Computed values

Calculations on ZrSi(010) (Cmcm) on top of ZrSi2(010) (Cmcm) with r2SCAN+rVV10 yield a work of separation of 4.17 J/m², a shortest distance across of 2.39 Å and a contact potential of 0.344 eV. With r2SCAN+rVV10, we obtain for MoP(0001) (P-6m2) on top of SrF2(111) (Fm-3m) a shortest distance across of 2.32 Å and an interface dipole of 1.68 eV. With r2SCAN+rVV10, we obtain for Al(100) (Fm-3m) on top of TaN(100) (Fm-3m), fit 2 a work of separation of 1.91 J/m², a shortest distance across of 1.98 Å and a contact potential of 1.15 eV. With r2SCAN+rVV10, we obtain for LaRh2(100) (Fd-3m) on top of RbLaO2(10-14) (R-3m) (remark: this method failed a lab check: work of separation) a work of separation of 1.20 J/m². With r²SCAN, we obtain for the (100) surface of Cs2ZrO3 (Cmcm) a semilocal ionisation energy of 3.31 eV and a semilocal electron affinity of -1.13 eV. Calculations on TaNi3(001) (Pmmn) on top of LuS(100) (Fm-3m) with r2SCAN+rVV10 yield a work of separation of 2.59 J/m², a shortest distance across of 2.48 Å and a contact potential of 2.47 eV. With HSE06 + SOC, we obtain for the CdSe/ZnxCd1−xTe (x = 0.5625) heterojunction on ZnTe(001) an electron barrier from the first layer into the second of 1.06 eV, a hole barrier from the first layer into the second of -0.884 eV, a theoretical first layer's gap of 1.38 eV and a theoretical second layer's gap of 1.56 eV. Calculations on P-3m1 Ta2C(0001) on P63/mmc MoTe2(0001) with r2SCAN+rVV10 with HSE06 band edges (remark: this method failed a lab check: a barrier's change between two metals on one substrate) yield an electron barrier of 0.411 eV and a hole barrier of 0.798 eV. Calculations on La2Hf2O7(110) (Fd-3m) on top of Si3N4(10-10) (P31c) with r2SCAN+rVV10 yield a work of separation of 1.86 J/m², a shortest distance across of 1.59 Å and an interface dipole of -1.39 eV. With r2SCAN+rVV10 with HSE06 band edges, we obtain for P4/nmm NdOCl(001) on P63/mmc MoSe2(0001) (remark: 4f levels left out) a valence offset (film less substrate) of -2.61 eV and a conduction offset (film less substrate) of 1.93 eV. Calculations on GaN(11-20) (P6_3mc)/CaTiO3(010) (Pnma) with r2SCAN+rVV10 with HSE06 band edges yield a valence offset (film less substrate) of 2.10 eV and a conduction offset (film less substrate) of 1.37 eV. With r2SCAN+rVV10, we obtain for V(100) (Im-3m) on top of SrO(100) (Fm-3m) a shortest distance across of 1.96 Å and an interface dipole of 3.77 eV. With r2SCAN+rVV10, we obtain for F-43m BN(100) on I4mm BaSrTi2O6(110) [perovskite (100)] a work of separation of 3.03 J/m², a shortest distance across of 1.37 Å and an interface dipole of 0.0825 eV. With HSE06 with r2SCAN's spin-orbit shift, we obtain for BN/BiI3 bilayer a theoretical lower sheet's gap of 2.16 eV and a theoretical upper sheet's gap of 5.65 eV. With r2SCAN+rVV10, we obtain for TiSi(210) (Pnma) on top of AgYTe2(001) (P-42_1m) a shortest distance across of 2.82 Å and an interface dipole of 0.327 eV. With r2SCAN+rVV10, we obtain for HfSe3(001) (P2_1/m) on top of LaOBr(001) (P4/nmm) a work of separation of 0.210 J/m², a shortest distance across of 3.49 Å and an interface dipole of -0.0422 eV.